rocksalt yttrium monosulfide by r2SCAN → compression modulus 100 GPa [expt.: bulk modulus 93 GPa]
In3ZnN4 [P-43m] by r2SCAN+rVV10, from the Fermi surface → average unscreened plasma frequency 3.17 eV
Sc3MgCO3 [Pm-3m] by r2SCAN → cell volume per atom 11.1 Å³ per atom
Ru2Ba5KH12OF [P4/m] by r2SCAN → formation energy from the elements -1.01 eV per atom
Y4C3 [I-43d], carriers: electrons by a model fitted to full electron-phonon transport (PBEsol, on bands fitted to HSE06's, with spin-orbit coupling) → n-type PF_max 11 μW/(cm K²)
Ru2HfSc2La2Ba2As2O8 [I4/mmm] by r2SCAN → crystal density 7.27 g/cm³, energy relative to competing phases 26 meV/atom, E_coh per atom 6.46 eV per atom, electronic DOS g(EF) 0.23 per eV per atom
ZnSi2Se [R3m], temperature: 300, grain: 20 by Boltzmann equation in PET-MAD, on a structure that the potential relaxed and DFT didn't → wave-like tunneling fraction of κL at 300 K from the Boltzmann transport equation with a machine learning potential 0.30 %, proportion of heat-carrying phonon scattering due to 4-phonon interactions at 300 K (Peierls-Boltzmann equation, machine-learning force field) 12.5 %, Λ50 at 300 K (phonon BTE, MLIP) 79.5 nm, κL along a at 300 K (MLIP, BTE) 27.68 W/m-K, b-axis lattice thermal conductivity at 300 K (machine-learned interatomic potential, phonon BTE) 27.68 W/m-K, lattice contribution to the c-axis thermal conductivity at 300 K from Boltzmann transport theory with a machine learning potential (MLP) 19.38 W/m-K
Nb2TiC3 [I4_1/amd] by anisotropic Eliashberg theory in r2SCAN → r2SCAN superconducting critical temperature from the anisotropic Eliashberg equations with any spin–orbit coupling (SOC) correction applied 6.7 K
Ag2GeTe2Se [Cmc2_1], temperature: 600, bands: hse06, carriers: holes, doping: 19 by AMSET without the carriers' screening of phonons (r2SCAN's bands fitted to HSE06's, with spin-orbit coupling) → AMSET thermopower at 600 K for 10¹⁹ cm⁻³ hole doping 470 μV/K
V3Cr2AlO12 [C2/m] by r2SCAN+U, with HSE06's ε∞ → ε(0) 28.1
MgLi3GeP3 (010) surface [Cc] by r2SCAN → surface energy γ 0.49 J m⁻²
delafossite AgAlO2 [R-3m], carriers: electrons by PBEsol, with HSE06's band energies → acoustic-phonon resistivity share ρac/ρ for electrons (nearest 5%) 20 %, HSE06 electron DOS effective mass 0.66 m0
GaGe2 [I4_1/amd] by r2SCAN → cell volume per atom 23.1 Å³ per atom
Mo3TiN4 [Fmm2] by r2SCAN → cell volume per atom 9.9 Å³ per atom
ordered Ba0.5Sr1.5CuO3 [Pmm2] by HSE06 → calculated band gap Eg 2.95 eV
KBC5 [Pmm2] by HSE06 → net spin moment 0.00 μ_B/atom